First-principles data

We ran ωB97X-D3(BJ) on the gas-phase proton-transfer reaction AlH(CH₃)₂ + HCl → Al(CH₃)₂Cl + H₂ and found that its r_Al–Cl (new bond in product 1) is 2.11 Å, its first-product Mayer bond order for the newly created Al–Cl bond is 1.14, its q_Hirshfeld(Al) in product 1 is 0.58 e, its d(H–H) of the new bond in the second product is 0.76 Å and its MBO of the newly formed H–H bond in the second product is 1.00.

We ran ωB97M-V//ωB97X-D3(BJ) on the gas-phase ion-pair formation e⁻ + Me2NNH2 → NMe2⁺ + NH2⁻ + e⁻ (parent molecule: 1,1-dimethylhydrazine) (remark: not checked against measurements; a ground state's spin is unsure; the ion is taken intact, though it has a lower isomer) and found that its thermochemical threshold at 0 K is 10.74 eV.

We ran scalar-relativistic r²SCAN on a single gas-phase pair of neutral Br and Mo atoms (lowest electronic state found, unrestricted calculation) and found that its ⟨S²⟩ value at R = 0.3 Å is 4.75, its ⟨S²⟩ value at R = 0.35 Å is 0.76, its ⟨S²⟩ value at R = 0.4 Å is 0.76, its ⟨S²⟩ value at R = 0.45 Å is 0.76, its ⟨S²⟩ value at R = 0.5 Å is 3.75 and its ⟨S²⟩ value at R = 0.6 Å is 0.76.

When the band of the symmetric N-H stretch of weakly hydrogen-bonded NH2 bonded to Si (2 modes per cell) at the reacting site before the step N-H* + SiMe2(NMe2)2 → N-SiMe(NMe2)2* + CH4 on β-Si₃N₄(0001) with surface densities of 6.0 nm⁻² for NH₂ and 6.0 nm⁻² for NH (slab model with a cell area of 1.5 nm²) is calculated with r²SCAN+rVV10, the average bond length for the stretching mode is 1.011 Å, the Cartesian force constant of the bonded pair projected onto the bond axis is 41.9 eV/Å² and the d_HB(H···N) is 2.24 Å.